First-principles data

the gas-phase dissociation GaMe2I → GaMeI + CH3 by B2GP-PLYP-D3(BJ)//ωB97X-D3(BJ) (remark: not checked against measurements) -> bond dissociation energy at 0 K 3.07 eV
surface step N₂H₄* + F* → NH₂NH* + HF* on the (211) face of iridium by rev-vdW-DF2 (remark: not checked against measurements) -> ΔE_r (each adsorbed species calculated separately) 0.32 eV
H₂* + F* → HF* + H* on Mo(110) (7.1 F/nm² precoverage), in-plane cell area 1.12 nm² by optB88-vdW//rev-vdW-DF2 (remark: the same calculation in rev-vdW-DF2 missed its lab check on clean surfaces' barriers; the layer rearranges into a higher form than its reference, and a lower one may exist; an adsorbed state may be short-lived) -> reverse activation barrier from the separately adsorbed products 0.39 eV
perovskite CaZrO3, (001) film at -1% biaxial strain, space group P21/m, pseudocubic axes a ≤ b, single domain at 0 K and fixed strain by DFT-LDA (remark: not checked against measurements) -> effective dielectric constant perpendicular to the film plane over a ±1 MV/cm field range 29.3, P(1 MV/cm) − P(0) along the film normal 2.50 μC/cm², capacitive energy density at 1 MV/cm (E ⊥ film plane) 1.25 J/cm³
acetic acid adsorbed on fluorinated rutile TiO2(110), with 5.2 terminal F and 5.2 bridging F per nm², associative (non-dissociative) adsorption at 0.87 nm⁻² by r2SCAN+rVV10 (remark: the surface is metastable, as it has a lower form) -> surface deformation energy 1.17 eV, adsorbate deformation energy 0.15 eV, interaction energy of adsorbate and substrate frozen in their adsorbed geometries -1.93 eV, adsorption energy contribution from nonlocal vdW correlation -0.30 eV
amorphous mixed oxide of indium, gallium and zinc in the atomic proportions 1:1:4, In atom (with a share of the trapped electrons; neighbours O at 2.10, 2.12, 2.13, 2.28 and 2.44 Å; nearest metal In at 3.20 Å; 2.17 Å from the defect) at an O vacancy (charge 0; the missing O was bonded to 2 In and 2 Zn; nearest metals In at 1.8 Å, In at 2.2 Å, Zn at 2.4 Å, Zn at 3.0 Å and Zn at 3.4 Å) by r2SCAN meta-GGA (remark: such values missed their lab check, which had only other elements; a learned potential made the glass; it may ionize in a larger cell) -> indium-115 quadrupolar coupling C_Q 221 MHz, EFG asymmetry parameter η 0.67
amorphous-phase In₂O₃, In atom (bonded to 7 O; 3.97 Å from the defect) at an O vacancy holding one H (charge +1; as H on metal; the missing O was bonded to 3 In; nearest metals In at 1.6 Å, In at 2.2 Å, In at 2.4 Å, In at 3.1 Å and In at 3.8 Å) by HSE06 on r2SCAN geometries (remark: such values missed their lab check, which had only other elements; a learned potential made the glass; includes a lasting rearrangement of the glass) -> indium-115 quadrupolar coupling C_Q 234 MHz
amorphous Ga-Zn-O with Ga:Zn = 1:1, Ga atom (neighbours O at 1.77, 1.87, 1.89 and 1.93 Å; nearest metal Ga at 2.79 Å; 2.26 Å from the defect) at an O vacancy (charge +1; the missing O was bonded to 2 Ga and 1 Zn; nearest metals Zn at 1.9 Å, Ga at 2.1 Å, Ga at 2.3 Å, Ga at 3.2 Å and Zn at 3.2 Å) by HSE06 on r2SCAN geometries (remark: not checked against measurements; a learned potential made the glass; it may ionize in a larger cell; this method's Ga and In couplings were 30 to 70% too small in two measured radicals; the isotropic part lacks core polarization; this form is never the stable one in HSE06) -> a_iso for ⁶⁹Ga 91.0 MHz, principal ⁶⁹Ga hyperfine coupling constant of smallest magnitude 86.0 MHz, intermediate-magnitude principal component of the gallium-69 hyperfine interaction 87.0 MHz, principal value of A(⁶⁹Ga) with the largest magnitude 100 MHz
trigonal V₂N (divanadium nitride) [P3̄1m], Hᵢ defect, a further low-energy site, H surrounded by 6 V and 2 N, offset 1.96 Å from the closest undisplaced V position by r2SCAN meta-GGA (remark: rough, from a coarse k-mesh) -> relaxation volume 1.0 Å³
amorphous mixed oxide of indium, gallium and zinc in the atomic proportions 3:1:2, Zn atom (bonded to 4 O; 3.71 Å from the defect) at an O vacancy holding one H (charge +1; as H on metal; the missing O was bonded to 1 In, 1 Ga and 2 Zn; nearest metals Ga at 1.7 Å, In at 2.2 Å, Zn at 2.9 Å, Zn at 3.0 Å and Zn at 3.0 Å) by LAK on r2SCAN geometries (remark: such values missed their lab check; a learned potential made the glass; includes a lasting rearrangement of the glass) -> electric quadrupole interaction constant C_Q(⁶⁷Zn) -23.4 MHz
bare Ru(0001), C atom (bonded to 3 H and C) of intact adsorbed Pt(MeCp)Me3, coverage 0.99 per nm² by RPBE ΔSCF on r2SCAN+rVV10 geometries (remark: its lab check passed, but had no case like this; partly dissociated, with a bond stretched by over 18%; at best metastable, as a reacted form is lower) -> C 1s core-level binding energy relative to E_F (calibrated against one experimental peak) 284.97 eV
F-covered amorphous Al₂O₃ (7.2 F atoms/nm²), reaction Al(CH3)* + 2 F* → Al vacancy + AlF2(CH3)(g) at a top Al atom (originally bonded to 2 O and 2 F), surface area of 1.11 nm² per cell by r2SCAN+rVV10 (remark: not checked against measurements; one patch of a glass that a learned potential made; the surface is metastable, as it has a lower form) -> energy to desorb the etch product 3.18 eV
two-atom system of uncharged Ar and Zn in free space, lowest state found, impact parameter b = 0, vs. E_cm by scalar-relativistic MP2 (remark: not checked against measurements) -> turning-point distance for a collision energy of 1000 eV 0.508 Å, turning-point distance for a collision energy of 3000 eV 0.337 Å
bare cubic TaN(100), distorted, C atom (in C5H7O; bonded to 3 H and C; one of 2 alike) of reacted acetylacetone (enol) (split into C5H7O (on Ta) and OH (on Ta)), coverage 0.65 per nm² by PBEsol ΔSCF on r2SCAN+rVV10 geometries (remark: its lab check passed, but had no case like this; the thin slab distorts; the surface is metastable, as it has a lower form; the slab is probably too thin, so it may be 0.4 eV off; other products may be lower) -> C 1s core-level binding energy relative to E_F (calibrated against one experimental peak) 284.71 eV
gas-phase dissociative ionization e⁻ + Mo(CNMe) → Mo⁺ + CNMe + 2 e⁻, CNMe: methyl isocyanide by ωB97M-V//ωB97X-D3(BJ) (remark: not checked against measurements; a ground state's spin is unsure) -> thermochemical onset at 0 K 7.39 eV
unsupported (110) nanosheet comprising 8 cationic layers of t-Hf₀.₅Zr₀.₅O₂ (P42/nmc), indices defined for lattice constants 3.6, 3.6, 5.2 Å, hafnium and zirconium occupying alternate planes, double-sided adsorption with 2 H₂O per side in a 26 Å² cell by r2SCAN+rVV10 (remark: not checked against measurements; it may have no barrier to the lower form; only metastable) -> mean interplanar spacing of cation planes 1 and 2 over both film surfaces, indexed from each surface inwards 2.532 Å, mean interplanar spacing of cation planes 2 and 3 over both film surfaces, indexed from each surface inwards 2.527 Å, mean interplanar spacing of cation planes 3 and 4 over both film surfaces, indexed from each surface inwards 2.534 Å, mean interplanar spacing of cation planes 4 and 5 over both film surfaces, indexed from each surface inwards 2.531 Å
gas-phase reaction Al(NEt2)3 + H2S → Al(NEt2)2(SH) + HNEt2 by r2SCAN-D4//PBE0-D3(BJ) (remark: not checked against measurements) -> heat of reaction at 298 K (ΔH, negative if exothermic) -32.4 kJ/mol
Σ3 (112)[1-10] symmetric tilt grain boundary in rock-salt HfN by r2SCAN meta-GGA (remark: not checked against measurements) -> E_GB 1.732 J m-2, interface excess volume per area 0.79 Å
Ge-substituted GaAs (F-43m, As-site dopant fraction 6.25%, dopant concentration 1.4×10²¹ cm⁻³), non-SOC calculation, ordered array of neutral impurities, host at its undoped r2SCAN lattice constants by TASK on r2SCAN geometries (remark: not checked against measurements) -> free-hole count per dopant 1
CF₂ adsorbate on bixbyite Y₂O₃(111) bearing 3.1 bridging F per nm² from fluorination, coverage 0.52 per nm², reacted: split into CF (on O and Y) and F (on Y), 1 C-F bond opened by r2SCAN+rVV10 (remark: not checked against measurements; other products may be lower) -> reaction energy for chemisorption from the gas, with reaction at the surface (negative = exothermic) -3.30 eV
beta-trisilicon tetranitride, v(N)-Si(N), charge -3, spin 1/2, on the N site with 3 Si at a mean 1.74 Å and the N site with 3 Si at a mean 1.74 Å, about C1 symmetry, nucleus: Si with 3 N at 1.85 to 1.90 Å and 1 Si at 2.34 Å, with the most spin by r2SCAN on HSE06 geometries -> net unpaired spin inside the atomic Voronoi polyhedron 0.220 electrons
Fe single atom on pristine 1T-phase TiS₂ monolayer, free-standing by rev-vdW-DF2 on r2SCAN+rVV10 geometries (remark: not checked against measurements) -> E_b for penetration through the sheet, from the landing site 1.91 eV
vacuum-separated ZrO₂ (111) slab containing 5 cation layers and constructed from the monoclinic structure (space group P21/c), O → NH substitution, 2 per 49 Å² on each side by one-shot HSE06 on r2SCAN+rVV10 orbitals and geometries (remark: not checked against measurements; sensitive to the arrangement of H; the k-mesh can miss a band edge) -> ionisation energy (mean of both faces) 6.73 eV, electron affinity χ (two-surface average) 1.58 eV, calculated band gap E_g (counting any surface states) 5.15 eV
elementary step *SiBrI → *SiI + *Br on the Si/Ti-terminated (131) facet of TiSi₂ (C54 structure, a < b < c) by harmonic transition-state theory on r2SCAN+rVV10//rev-vdW-DF2 (remark: the same calculation in rev-vdW-DF2 missed its lab check on barriers; a bond is so stretched that an adsorbate may be little more than its pieces; the barrier may be far too high, as the path may not begin at the reactant's lowest pose; the saddle is mainly another motion than the bond's breaking) -> log10 k_fwd (s⁻¹) at 200 °C 2.1, log10 k_fwd (s⁻¹) at 300 °C 3.9, log10 k_fwd (s⁻¹) at 400 °C 5.2